Calculated properties

r2SCAN run on tetragonal CCoSiU (space group P4/nmm) finished: mean atomic volume = 14 Å³ per atom
r2SCAN run on Ir2ZnAl8 (space group C2/m) finished: elastic constant C44 = 75.0 GPa, elastic constant C55 = 90.1 GPa, elastic constant C66 = 66.0 GPa, elastic constant C15 = 6.3 GPa, elastic constant C25 = -4.6 GPa, elastic constant C35 = 3.5 GPa